Calculated properties

r²SCAN+rVV10 predicts that the ligand transfer O* + BF3 → O-BF2* + F*, which hands F to a top Al atom (originally bonded to 3 O) on adsorbate-free α-Al<sub>2</sub>O<sub>3</sub>(0001) (1.37 nm² cell) (remark: not checked against measurements) has an activation barrier relative to the adsorbed state of 0.06 eV, a transition-state energy relative to the separated reactants of -1.73 eV and an overall activation barrier (maximum energy increase from any state to a subsequent one) of 0.06 eV. r2SCAN gives an O atom (neighbours Ga at 1.81 Å (which has 3 O), In at 2.12 Å (6 O), In at 2.25 Å (5 O); 3.59 Å from the defect) at an O vacancy (charge +1; the missing O was bonded to 2 In, 1 Ga and 1 Zn; nearest metals Zn at 1.9 Å, Ga at 2.0 Å, In at 2.5 Å, In at 2.7 Å and Ga at 3.2 Å) in amorphous In-Ga-Zn oxide (In:Ga:Zn = 4:1:1) (remark: not checked against measurements; a learned potential made the glass; the structure isn't a minimum in HSE06; this form is never the stable one in HSE06) a one-third of the trace of the ¹⁷O hyperfine tensor of -29.6 MHz, a ¹⁷O hyperfine principal value (smallest in magnitude) of -14.0 MHz, a ¹⁷O hyperfine coupling A<sub>yy</sub> (intermediate-magnitude principal value) of -14.6 MHz and a principal ¹⁷O hyperfine coupling constant of largest magnitude of -60.3 MHz. rev-vdW-DF2 gives the reaction Ir(acac)(CO)<sub>2</sub>* → Ir(CH<sub>3</sub>C(O)CC(CH<sub>3</sub>)O)(CO)<sub>2</sub>* + H* on Ir(111) precovered with 23.0 B per nm² (1.61 nm² cell, acac: acetylacetonate) (remark: the layer has a lower arrangement that the search missed; the search may have missed a lower arrangement of the layer) a breaking C-H bond distance at the TS of 1.72 Å, a TS imaginary mode frequency with a frozen slab (absolute value) of 1235 cm^-1, a q<sub>Bader</sub>(ads) at the TS of -1.19 e and a ΔE<sub>ZPE</sub>‡ for the forward reaction of -0.19 eV. r²SCAN+rVV10 gives Li on Mg's site in MgZnSe2 (space group P-4m2) (an ordered alloy) a Li–Se nearest-neighbour bond length for charge +1 of 2.36 Å, a distance of the Li atom from the lattice site, charge +1 of 0.43 Å, a Li–Se nearest-neighbour bond length for charge 0 of 2.44 Å and a distance of the Li atom from the lattice site, charge 0 of 0.17 Å. HSE06 on r²SCAN geometries gives an O atom (bonded to 4 Zn at 1.90 to 2.10 Å) in In-Zn-O in the amorphous phase (In:Zn at. ratio 1:5) (defect-free, quenched sample 6) (remark: such values missed their lab check; a learned potential made the glass) a ¹⁷O C_Q of -1.92 MHz. r²SCAN+rVV10 predicts that the ligand transfer F* + CH3OH → OCH3* + HF, which hands OCH3 to a top Ga atom (originally bonded to 3 F and 2 O) on fluorinated β-Ga<sub>2</sub>O<sub>3</sub> (010) surface with an F coverage of 11.6 nm⁻² (1.37 nm² cell) (remark: not checked against measurements; the surface is metastable, as it has a lower form) has an initial-state adsorption energy E<sub>ads</sub> (negative values indicate binding) of -1.84 eV, a ΔE<sub>r</sub> from isolated reactants to desorbed products of -0.18 eV, a reaction energy to the adsorbed products, referenced to the separated reactants, excluding desorption of -1.46 eV and a desorption energy of the product molecule of 1.28 eV. HSE06 predicts that V_Si near the HfSiO<sub>4</sub>/Si(001) interface (1.8 Å into the Si from interface 1, the upper (001) face of Si against HfSiO4, at a site bonded to 4 Si) (remark: one site in one model; a nearby site is lower; a lower state of another sort isn't counted; the defect moves or rebonds away from this site; includes a wider rearrangement of the stack; its rebonding leaves an atom further out short of a bond; not converged with the cell's size; this method missed its lab check) has an effective correlation energy U (negative for negative-U behavior), charge state 0 of 0.23 eV and an effective correlation energy U (negative for negative-U behavior), charge state -1 of -0.03 eV. r2SCAN predicts that an O atom (bonded to 2 Ga and 1 Zn; 3.61 Å from the defect) at an O vacancy (charge 0; the missing O was bonded to 3 Ga; nearest metals Ga at 1.5 Å, Ga at 1.7 Å, Ga at 2.4 Å, Ga at 3.1 Å and Ga at 3.4 Å) in Ga-Zn-O in the amorphous phase (Ga:Zn at. ratio 5:1) (remark: such values missed their lab check; a learned potential made the glass) has a ¹⁷O C_Q of 5.37 MHz and an EFG asymmetry parameter η of 0.67. HSE06 gives an O vacancy near the interface of a-Al<sub>2</sub>O<sub>3</sub> on In<sub>2</sub>O<sub>3</sub>(001) in the bixbyite (Ia-3) structure (1.1 Å into the amorphous Al2O3 from interface 2, at a site bonded to 3 Al + 1 In) (remark: one site in one model; one charge is only metastable; a nearby site is lower; a lower state of another sort isn't counted; not converged with the cell's size; a lower structure may be missing; this method missed its lab check; includes rebonding) a ΔQ between the relaxed geometries of charge states +2 and 0 of 15.8 amu^½ Å. rev-vdW-DF2 on r²SCAN+rVV10 geometries predicts that single Sc atom on suspended single-layer 1T-PtS<sub>2</sub> with one V_S in the top face (remark: not checked against measurements; from below, a trap on the path costs more to leave) has an out-of-plane diffusion barrier across the sheet from the top side, from the landing site of 1.56 eV and a through-sheet diffusion barrier from below, starting at the landing site of 1.11 eV. r²SCAN+rVV10 predicts that the reaction Si-N-H* + WF6 → Si-N-WF5* + HF (next cycle's ligand exchange; following N-H* + SiCl4 → N-SiCl3* + HCl and then N-SiCl3* + NH3 → N-SiCl2(NH2)* + HCl and then N-SiCl2(NH2)* + NH3 → N-SiCl(NH2)2* + HCl and then N-SiCl(NH2)2* + NH3 → N-Si(NH2)3* + HCl; the grafted Si is bonded to one NH of the surface) on β-Si<sub>3</sub>N<sub>4</sub>(0001) (NH<sub>2</sub>: 6.0/nm², NH: 6.0/nm²) (1.50 nm² cell) has a ZPE(TS) − ZPE(adsorbed reactants) of -0.15 eV, a ΔZPE‡ relative to the separated reactants of -0.05 eV, a ΔZPE of adsorption prior to reaction of 0.11 eV and a ΔZPVE from isolated reactants to isolated products of -0.07 eV. r²SCAN+rVV10//rev-vdW-DF2 gives the reaction MoO2* → MoO* + O* on Mo(110) precovered with 7.1 C per nm² (1.12 nm² cell) (remark: this method puts whole depositions too far uphill; the surface itself rearranges; the layer rearranges into a higher form than its reference, and a lower one may exist; the layer rearranges into a lower form than its reference; the layer has a lower arrangement that the search missed; the search may have missed a lower arrangement of the layer; may include a further rebuilding of the surface) an energy of reaction with all species adsorbed separately of -0.81 eV. HISS + one-dimensional multiphonon theory with HSE06 coupling gives a vacancy–vacancy defect pair (VHf–VO) in monoclinic hafnium(IV) oxide (space group #14) (on the O site with 3 Hf neighbours at a mean 2.08 Å, net spin 2 μB at charge +2 and 1 μB at charge +1) (remark: the host also self-traps holes; such values missed their lab check badly, and real capture can be far faster) a direct multiphonon hole capture cross-section at room temperature, charge state +1 of 2.2e-17 cm². DD-r²SCAN + one-dimensional multiphonon theory with HSE06 coupling gives a C–vacancy defect pair (CSi–VSi) in 4H-carborundum (on the hexagonal site of Si and the hexagonal site of Si, net spin 1 μB at charge +1 and 0 μB at charge 0) (remark: the same atoms are lower as another defect; may be a broken-symmetry spin state; the spin is unsure; near or past the s-wave limit, so it only shows fast capture; such values missed their lab check badly, and real capture can be far faster) a direct multiphonon hole capture cross-section at room temperature, charge state 0 of 4.3e-14 cm². r2SCAN gives a Zn atom (bonded to 4 O; 3.71 Å from the defect) at an O vacancy holding one H (charge -1; as H on metal; the missing O was bonded to 3 In and 1 Zn; nearest metals In at 2.1 Å, In at 2.1 Å, In at 2.4 Å, Zn at 2.4 Å and Zn at 3.0 Å) in amorphous InGaZnO4 (remark: such values missed their lab check; a learned potential made the glass; it may ionize in a larger cell; metals trap two of the electrons, and in HSE06 such forms are almost never as stable as charge +1) a ⁶⁷Zn NQCC (C_Q) of 23.6 MHz and an EFG asymmetry parameter η of 0.45. r2SCAN predicts that an O atom (bonded to 2 In and 1 Ga; 3.33 Å from the defect) at interstitial H (charge -1; as H on metal; nearest metals In at 1.8 Å, Ga at 2.4 Å, Ga at 2.9 Å, In at 2.9 Å and Zn at 3.0 Å) in amorphous phase of In-Ga-Zn-O with 3:2:1 cation stoichiometry (remark: not checked against measurements; a learned potential made the glass; usually not the lowest form at this charge; without the cell's charged background, about 0.2 eV higher per unit of positive charge; with the core hole its sign may differ) has a ΔE<sub>B</sub>(O 1s, initial state) with respect to the pristine-film O average of -0.86 eV and an initial-state oxygen 1s core-electron binding energy minus that of the same atom without the defect of 0.06 eV. r²SCAN on r²SCAN+rVV10 geometries predicts that an N atom (in C12H35HfN4; bonded to H, 2 C and Hf; donating an H bond to O; one of 3 alike) of reacted Hf(NEtMe)4 (turned into C12H35HfN4 (with H3 from the slab, on O)) on (111) surface of TiN with a full oxygen overlayer where the next nitrogen layer would lie and hydrogen on every third oxygen atom (coverage 0.62 per nm²) (remark: an idealized termination; other products may be lower; the hole is probably overscreened in this small cell) has a q<sub>Bader</sub>(N) with the core hole (hole charge included) of -1.23 e and an adsorbate Bader electron gain in the core-hole state (overstates charge transfer) of 0.54. r2SCAN predicts that cleavage on the (10-10) plane of TiB2 (space group P6/mmm) (AlB2-type structure, with a stepped cut in a cell of 3.02 × 6.45 Å) (remark: not checked against measurements; r2SCAN probably overstates the clean faces' magnetism) has an ideal work of separation to form two relaxed surfaces in the most favorable configuration found with r2SCAN of 8.61 J m⁻². HSE06 on r²SCAN geometries predicts that a Zn atom (bonded to 4 O at 1.94 to 2.02 Å) in amorphous phase of In-Ga-Zn-O with 2:1:3 cation stoichiometry (defect-free, quenched sample 5) (remark: such values missed their lab check; a learned potential made the glass) has a ⁶⁷Zn NQCC (C_Q) of -20.1 MHz. r2SCAN gives a Zn atom (bonded to 4 O at 1.91 to 1.98 Å) in amorphous phase of In-Ga-Zn-O with 5:1:3 cation stoichiometry (defect-free, quenched sample 5) (remark: such values missed their lab check; a learned potential made the glass) a ⁶⁷Zn NQCC (C_Q) of 13.2 MHz and an EFG asymmetry parameter η of 0.60. r²SCAN on r²SCAN+rVV10 geometries gives a surface O atom (bonded to H and 2 La, and to Ti of the adsorbate; 0.1 Å above the adsorbate-free surface's top heavy atom) beside the adsorbed product of the step O-H* + Ti(NMe2)4 → O-Ti(NMe2)3* + HNMe2 on hydroxylated hexagonal La2O3(0001), with 10.0 OH per nm² (coverage 0.83 per nm²) (remark: one of several forms of this termination; the surface is metastable, as it has a lower form; the product may have lower forms; a little less sure, as it converged slowly) a q<sub>Bader</sub>(O) with the core hole (hole charge included) of -0.85 e. BEEF-vdW on rev-vdW-DF2 geometries predicts that an ordered monolayer of the phosphonic acid C6H7O3P (R-PO(OH)2 → RPO3H* + ½ H2, R = phenyl) on bare (110) surface of RuAl (3.19 molecules per nm², 2 per cell) (remark: not checked against measurements; r2SCAN+rVV10's magnetism here may be an artefact; a ring has leant over, and binds through its carbons) has a SAM formation energy per molecule vs the unfunctionalized surface and gas-phase precursor (negative if exothermic) of -1.50 eV. r2SCAN gives an In atom (bonded to 5 O; to 4 O without the defect; 2.87 Å from the defect) at interstitial H (charge +1; as a hydroxyl; nearest metals In at 2.6 Å, In at 2.7 Å, In at 2.8 Å, In at 2.9 Å and In at 3.0 Å) in In-Zn-O in the amorphous phase (In:Zn at. ratio 2:1) (remark: not checked against measurements; a learned potential made the glass; without the cell's charged background, about 0.2 eV higher per unit of positive charge; with the core hole its sign may differ) a ΔE<sub>B</sub>(In 1s, initial state) with respect to the pristine-film In average of 0.32 eV and an initial-state indium 1s core-electron binding energy minus that of the same atom without the defect of 0.03 eV. RPBE on rescaled r²SCAN geometries predicts that trigonal Cu<sub>2</sub>Al<sub>3</sub> (space group #164) (remark: not checked against measurements) has a bulk ballistic G/A along [0001] (T = 300 K) of 0.614 ×10¹⁵ S/m². B3LYP-D4/C-PCM gives the second transition state in the aqueous cleavage of the Si-O bond of Si(OH)3-OAl(OH)3⁻ (a cluster model of a silicate of Al) by acid hydrolysis with H3O⁺ (3 further explicit waters, etchant at 1 mol/L, associative path; at this point: Si-O breaks and 2 H transfers) a Si-O bond distance (bond to the leaving group) of 1.984 Å and an imaginary-mode frequency ν<sub>i</sub> (magnitude) of 242 cm^-1. LC-ωPBE-D3(BJ)/SMD//B3LYP-D4 predicts that the oxidative attack of H<sub>2</sub>O<sub>2</sub> on the Ga–P bond of the Ga(OH)<sub>2</sub>(H<sub>2</sub>O)–PH<sub>2</sub> cluster model of GaP in water (4 further explicit waters, etchant at 1 mol/L, multistep oxidation) (remark: this method missed its lab check; the change with temperature is unreliable; the metal has fewer neighbors than in many solids, so may react far more easily than its film; the metal may hold too few waters; ωB97M-V's barriers on metals are below measured ones) has a log10 of the per-bond transition state theory rate in s⁻¹ at 80 °C in 1 M etchant of -5.0. r2SCAN gives dissolved Nb in VN (space group P-6m2) (rich limits set by the pure elements or spontaneous vacancies, ignoring other compounds) (remark: not checked against measurements) an equilibrium activation energy for diffusion by the interstitial mechanism, relative to its most stable site (V-rich limit) of 12.25 eV and an equilibrium activation energy for diffusion by the interstitial mechanism, relative to its most stable site (N-rich limit) of 14.96 eV. r²SCAN+rVV10//rev-vdW-DF2 gives the reaction Al(CH3CH(CH2)CH3)(EtCp)* → Al(EtCp)* + CH3CH(CH2)CH3* on Al-terminated Ni2Al3(10-11) (remark: this method puts whole depositions too far uphill; an adsorbate's ring lies on the surface, and has nearly left its metal) an energy of reaction with all species adsorbed separately of -0.42 eV. HSE06 on r²SCAN geometries gives an O atom (bonded to 2 In and 1 Ga at 1.83 to 2.15 Å) in amorphous phase of In-Ga-Zn-O with 1:4:1 cation stoichiometry (defect-free, quenched sample 8) (remark: such values missed their lab check; a learned potential made the glass) a ¹⁷O C_Q of 5.06 MHz. harmonic transition-state theory on optB88-vdW//rev-vdW-DF2 gives the reaction HfCp2N* → HfCpN* + (Cp)* on Hf/N-terminated HfN(100) (remark: the same calculation in rev-vdW-DF2 missed its lab check on barriers; an adsorbate's ring lies on the surface, and has nearly left its metal) a log10 k<sub>f</sub>(200 °C) in s⁻¹ of 9.3, a log10 k<sub>f</sub>(300 °C) in s⁻¹ of 10.0 and a log10 k<sub>f</sub>(400 °C) in s⁻¹ of 10.5. r2SCAN predicts that interstitial H in amorphous In-Si-Zn oxide (In:Si:Zn = 3:1:2) (145-atom sample no. 3, Fermi level at the conduction band minimum, against ½H2) (remark: a learned potential made the glass; the activation energy is too high, to judge by measurements on In-Ga-Zn oxides) has a formation plus migration energy for long-range diffusion, from the lowest-energy site, charge state +1 of 0.07 eV. HSE06 predicts that a substitutional As impurity at the Ga site (AsGa) in GaP (gallium monophosphide) (charge -1, spin 1/2, about C3v symmetry, nucleus: P with 4 Ga at 2.36 Å, 5.91 Å from the atom with the most spin, mean of 6 alike) (remark: the isotropic part lacks core polarization) has a ³¹P A-tensor principal component of least magnitude of 20.0 MHz, a ³¹P hyperfine parameter A<sub>yy</sub> (principal value of intermediate magnitude) of 20.8 MHz and a ³¹P HFC A<sub>zz</sub> (principal value of largest magnitude) of 24.6 MHz.